Computed values

r2SCAN predicts that Y₄IrCuZn₂ in R3̄m, No. 166 has a density of 7.217 g/cm³, a mean distance to the nearest neighbour of 2.993 Å, a lattice constant a of 4.939 Å, a lattice constant c of 24.25 Å and a mean distance from the Y site to its first shell of neighbours of 3.146 Å.

MACE-MPA-0 (machine-learned potential) gives Ge₂Si₃ in Cm, No. 8 (at 2 GPa) a volume of 21.0 Å³ per atom.

r2SCAN predicts that TiMo in Cmmm (+3% uniaxial strain along [001]) has a density of states within about 0.2 eV of the Fermi level of 1.281 states/eV per atom, a mean Fermi velocity of 4.213 10⁵ m/s and a uniaxial stress, positive in tension of 4.062 GPa.

LDA gives Pd₃Ir₂NiSi₃ in Pm, No. 6 (remark: doubtful: it includes the strain energy of another functional's geometry) a formation energy of -0.61 eV per atom.

PBE predicts that chalcopyrite AgAlTe₂ (+0.75% biaxial strain in the (001) plane) (remark: doubtful) has a static dielectric constant of 11.0.

PBE predicts that Os2CdZn4Ga in R-3m (at 16 GPa) has a lattice constant a of 4.262 Å, a lattice constant c of 20.95 Å, a density of 12.46 g/cm³, a mean distance to the nearest neighbour of 2.576 Å, a shortest distance from Os to its first shell of neighbours of 2.551 Å and a longest distance from Os to its first shell of neighbours of 3.049 Å.

PBEsol gives Al₄N₃P in P3m1, No. 156 (remark: doubtful) a density of states within about 0.4 eV of the Fermi level of 0.372 states/eV per atom.

r2SCAN predicts that Fe₂Pt₂PdNi₃ in Pmm2, No. 25 (-4.5% uniaxial strain along [001]) has a net magnetic moment of 1.27 μB per atom.